Crystal & Space group & System & Functional & Result \\
\hline
Ti$_2$AlN & P6$_3$/mmc, #194 & Ag diffusion via vacancies, Al-site substitutional–vacancy pair, vacancy also on the Al site & r²SCAN & QTAIM charge of Ag in the ground-state configuration -1.50 e; local magnetic moment on Ag in the most stable configuration 0.02 Bohr magnetons; ΔV$_{rel}$ (ground state) 2.7 Å³; closest Ag-Ti contact in the lowest-energy structure 2.85 Å; closest Ag-Al contact in the lowest-energy structure 2.90 Å \\
hafnium diboride & P6/mmm, #191 & Ag incorporated on the Hf sublattice & r²SCAN & net Bader charge of silver 0.30 e; μ(Ag) 0 Bohr magnetons; relaxation volume 2.2 Å³; d$_{min}$(Ag-B) 2.53 Å; d$_{min}$(Ag-Hf) 3.10 Å \\